compound	symmetry	system	method	distance from S to its nearest atom (at the core, charge +1) [Å]	Löwdin charge of S (at the core, charge +1) [e]	distance of its best site from the core's centre (charge +1) [Å]	excess Voronoi volume of its best site in the clean core (charge +1) [%]
InP	F-43m	S on P's site at the P core of the 90° Shockley partial, Burgers vector 1/6⟨112⟩, line along ⟨110⟩, glide plane (111), core structure: glide set, with the double-period reconstruction, one defect per 16.7 Å of line	r2SCAN	2.56	-0.26	4.3	-5.9